Cleavage through a sheet of Ni on Cu sites in the (100) plane of Cu (copper) (space group Fm3̄m) (3.92 Ni atoms/nm² (1 per 4 primitive surface cells), charge-neutral supercell, cleaved between atomic layers 1.79 Å apart) was studied in r2SCAN+rVV10 on r2SCAN geometries (remark: the same calculation in r2SCAN missed its lab check), where its segregation energy per Ni atom from the bulk to the relaxed fracture surface (negative for an embrittler) equals 0.39 eV and its relative change in relaxed cleavage energy compared with the pristine crystal equals 6.0 %.